Calculated properties

crystal & symmetry & theory & result \\
\hline
CuSb & P63/mmc & the RPA on formation and cohesion (on r2SCAN's orbitals) & formation energy in the random phase approximation 0.01 eV per atom; atomisation energy per atom within the random phase approximation (RPA) 2.99 eV per atom \\
ErWC$_{2}$ & Pnma & r²SCAN & modulus of elasticity in shear 129 GPa; E 324 GPa \\